Q: What does HSE give for the C_N–C_N center in h-BN [P63/mmc] (at the measured lattice, charge -1, spin 1/2, about C2v symmetry, nucleus: B with 2 N at 1.45 to 1.46 Å and 1 C at 1.50 Å, 1.5 Å from the atom with the most spin, mean of 2 alike) (remark: in a test radical the isotropic part was over 25% off the all-electron value)?
A: The isotropic ¹¹B hyperfine coupling constant is -8.39 MHz and the ¹¹B anisotropic hyperfine constant b (A∥ = a + 2b) is 3.00 MHz.